DFT results

Task: estimate the HSE06 result for a Si_Se center in sphalerite zinc monoselenide.
Answer: distance between Si and its nearest neighbor Se in the +4 charge state 2.43 Å, Si dopant offset from the lattice site at q = +4 2.09 Å, distance between Si and its nearest neighbor Zn in the +2 charge state 2.37 Å, Si dopant offset from the lattice site at q = +2 1.17 Å, distance between Si and its nearest neighbor Zn in the 0 charge state 2.37 Å and Si dopant offset from the lattice site at q = 0 0.08 Å